First-principles data

With GGA-PBEsol, we obtain for O replacing P (O_P) in zinc-blende InP (defect charge of +1) a shortest O–In distance around O (×4) of 2.36 angstrom and an O–In bond-stretching force constant (4 nearest In neighbours) of 1.1 eV/Å².